crystal, space group, theory, computed smallest valence-to-conduction band gap at the same k-point [eV]
Rb4HCl2Br, P2/m, B1WC, 4.840